Sc2Se3 (space group Pnma), +4.5% biaxial strain in the (001) plane; DFT-LDA; atomic volume 20.8 Å³/atom
Ca3PdAg2 (space group P4/mmm); DFT (r2SCAN); unit-cell edge length a 3.629 Å; lattice parameter c 10.85 Å; density ρ 5.138 g cm⁻³; nearest-neighbor distance averaged over all atoms 3.121 Å